According to r2SCAN+U+rVV10, Ni(OH)F in R3m, #160 has a density of 4.08 g/cm³ and an energy above competing phases of 17 meV/atom.